First-principles data

r2SCAN run on Ca3BN3 in P4/mmm finished: dE_g/dP = 2.0 meV/GPa, calculated change in band gap per unit volumetric strain = -0.18 eV, calculated derivative of the smallest direct gap with respect to ln V = -0.22 eV, bulk modulus (K) = 87.6 GPa
r2SCAN run on Ba6SrPt in C2/m, no. 12 finished: principal EFG component Vzz at the Sr site = -1.58 ×10²¹ V/m², quadrupole asymmetry parameter for strontium = 0.75, Sr quadrupolar coupling magnitude = 11.7 MHz, max. NQR freq. (Sr) = 1.85 MHz
r2SCAN run on ScCo2Al in Fm-3m, no. 225 (remark: With all its spins parallel, the crystal lies 1.2 meV per spin above this order in r2SCAN, which is far less than in the model. So its spins don't follow the model, and none of these values can be relied on) finished: Néel temperature = 79 K, magnetic ordering temperature in the mean-field approximation = 106 K, θCW = -291 K, width of the magnon spectrum = 120 meV, maximum magnon velocity = 63 km/s, slowest magnon speed = 49 km/s
r2SCAN run on Mo2Ni3Pt3 in Immm, no. 71 finished: μ_Mo = 0.03 Bohr magnetons
HSE06 run on C16H14IN3O2 in P1, no. 1 finished: calculated smallest direct gap = 3.98 eV, calculated band-gap energy (incl. SOC) = 3.93 eV, calculated direct band gap with SOC = 3.95 eV
r2SCAN shifted to the HSE06 gap+SOC run on CsTlB2Cl8 in R-3, no. 148 finished: refractive index at 589 nm (E ⊥ c) = 1.77, refractive index nc at 589 nm = 1.76
r2SCAN shifted to the HSE06 gap+SOC run on LiPb2InBr6 in R3, no. 146 finished: n(0) = 2.22, high-frequency dielectric constant ε∞ = 4.95, real part of the complex refractive index at 589 nm = 2.43, long-wavelength Δn = 0.009, optical anisotropy Δn (589 nm) = 0.007, direct absorption onset at α = 1 μm⁻¹ = 2.35 eV
r2SCAN run on SrLa2Ag2 in P4/mbm, no. 127 finished: distance between nearest silver atoms = 3.12 Å, distance between the nearest lanthanum and silver atoms = 3.24 Å, distance between the nearest strontium and silver atoms = 3.48 Å
r2SCAN+rVV10 run on MgCd5P2Cl6 in P-3m1, no. 164 finished: electron density-of-states effective mass = 0.29 m₀, 300 K effective density of conduction-band states NC = 3.9e+18 cm^-3, spacing of the two lowest CBs = 0.97 eV, hole effective mass = 19 m₀, valence-band density-of-states effective mass = 18 m₀, effective density of states in the valence band at 300 K = 1.9e+21 cm^-3
r2SCAN+rVV10 run on C10H10N2O8S2Zn in P-1, no. 2 finished: dE_g/dP = 62.4 meV/GPa, calculated change in band gap per unit volumetric strain = -1.19 eV, calculated derivative of the smallest direct gap with respect to ln V = -1.10 eV, bulk modulus (K) = 19.1 GPa
r2SCAN run on Y2WIr3 in P6_3/mmc, no. 194, 193Ir Mössbauer parameters finished: isomer shift (IS) at the Ir site relative to Ir metal = 1.26 mm/s
r2SCAN run on CsRh5S8 in C2/m finished: electron density-of-states effective mass = 5.3 m₀, 300 K effective density of conduction-band states NC = 3.1e+20 cm^-3, spacing of the two lowest CBs = 0.17 eV, hole effective mass = 2.0 m₀, valence-band density-of-states effective mass = 4.5 m₀, effective density of states in the valence band at 300 K = 2.4e+20 cm^-3
r2SCAN run on AcGaWO6 in P312 finished: principal EFG component Vzz at the W site = 1.04 ×10²¹ V/m², quadrupole asymmetry parameter for tungsten = 0.00, principal EFG component Vzz at the O site = 1.89 ×10²¹ V/m², quadrupole asymmetry parameter for oxygen = 0.60, O quadrupolar coupling magnitude = 1.17 MHz, max. NQR freq. (O) = 0.331 MHz
r2SCAN+rVV10 shifted to the HSE06 gap run on K3NpCl6 in R-3 finished: direct absorption onset at α = 1 μm⁻¹ = 5.03 eV, calculated excess of the optical onset over the energy gap = 1.21 eV, direct absorption onset at α = 10 μm⁻¹ = 5.07 eV, linear absorption coefficient (direct transitions, 589 nm) = 0.00 per μm, ideal solar cell efficiency for a 0.5 μm thick absorber with direct absorption only = 0.0 %
r2SCAN run on PtCu8 in I4/mmm, no. 139 (remark: metallic, and in good metals electrons carry most of the heat) finished: B/G = 2.86, longitudinal speed of sound = 4.86 km/s, transverse wave speed cT = 2.37 km/s, mean acoustic wave velocity = 2.66 km/s, Debye temperature = 347 K, minimal lattice thermal conductivity (k_min) = 1.0 W/(m·K)
r2SCAN shifted to the HSE06 gap+SOC run on LiBiPt2O4 in P4/nmm, no. 129 finished: refractive index at 589 nm (E ⊥ c) = 4.05, refractive index nc at 589 nm = 3.57